Simulation summary

| Formula | System | Functional | Remark | ΔE for filling V_O with ½F<sub>2</sub> (q = 0 → +1, E<sub>F</sub> = E<sub>CBM</sub>, negative if favorable) [eV] | ΔE for filling V_O with ½F<sub>2</sub> (q = +2 → +1, E<sub>F</sub> = E<sub>CBM</sub>, negative if favorable) [eV] |
|---|---|---|---|---|---|
| one F atom replacing one O atom in a-InGaZnO<sub>4</sub> | at an O site originally bonded to Ga at 1.85 Å, Zn at 2.05 Å, In at 2.16 Å, In at 2.55 Å | HSE06 hybrid DFT | a learned potential made the glass; not checked against measurements; one site in one model | -4.68 | -4.66 |